Compound  Symmetry  System  Functional  Remark  Result
Ti2N  I41/amd  (001) surface, 4.4 Å film  LDA  -  N(E) within ~0.2 eV of E_F 0.572 states/eV per atom
fluorite-type lutetium dihydride  -  (110) slab, 8.8 Å thick layer  LDA  -  N(E) within ~0.2 eV of E_F 0.244 states/eV per atom
tetragonal AuNa2  #140  -  PBE  doubtful  N(E) within ~0.2 eV of E_F 0.325 states/eV per atom
monoclinic Cu3Au2  #12  (001) slab, 11.1 Å thick layer  PBEsol  -  N(E) within ~0.2 eV of E_F 0.307 states/eV per atom
rock salt titanium nitride  #225  -  WC  -  N(E) within ~0.2 eV of E_F 0.406 states/eV per atom; mean magnitude of the group velocity on the Fermi surface 7.261 10⁵ m/s
trigonal HfSTe  #156  -  LDA (VWN)  -  N(E) within ~0.2 eV of E_F 0.248 states/eV per atom; mean magnitude of the group velocity on the Fermi surface 4.001 10⁵ m/s
tetragonal Ga2CdPdSr  #129  (100) slab, 4.4 Å thick layer  PBEsol  doubtful  N(E) within ~0.2 eV of E_F 0.714 states/eV per atom
B20-type manganese monogermanide  -  -  PBEsol  doubtful  N(E) within ~0.2 eV of E_F 0.629 states/eV per atom
CrB-type strontium monosilicide  -  (001) slab, 4.1 Å thick layer  PBE  -  N(E) within ~0.2 eV of E_F 1.391 states/eV per atom
Pt2NiCd  C2/m  (010) surface, 4.1 Å film  PBE  -  N(E) within ~0.2 eV of E_F 1.890 states/eV per atom
Ni2SrAs2  -  (101) slab, thickness ≈ 8 Å, indices referred to the ordered cell  LDA  -  N(E) within ~0.2 eV of E_F 0.596 states/eV per atom
bcc indium  -  (110) slab, 7.9 Å thick layer  PBEsol  doubtful  N(E) within ~0.2 eV of E_F 0.451 states/eV per atom
C49 titanium disilicide  #63  -  PBE  -  N(E) within ~0.2 eV of E_F 0.262 states/eV per atom
trigonal Ti2HfC3  #164  (10-10) slab, 5.5 Å thick layer  PBE  -  N(E) within ~0.2 eV of E_F 0.734 states/eV per atom
PtTi  -  (100) slab, t ≈ 9 Å, outermost Pt atoms replaced with Au  r2SCAN  -  N(E) within ~0.2 eV of E_F 1.097 states/eV per atom
ordered BaGe0.5Si0.5  -  (010) slab, ca. 8 Å thick, in the ordered crystal's own setting, outermost Si sites occupied by Sb  PBEsol  -  N(E) within ~0.2 eV of E_F 0.886 states/eV per atom